Simulation summary

Q: What does r2SCAN+rVV10 give for ordered MgTe0.25Se0.75 (space group Pmn21)?
A: The mass density is 3.46 g cm⁻³, the E_hull (compound itself excluded from the hull) is 22 meV/atom and the atomization energy per atom is 3.57 eV per atom.

Task: estimate the DFT (r2SCAN) result for Pt3Te8 (space group R-3).
Answer: net magnetic moment μ 0.00 μB per atom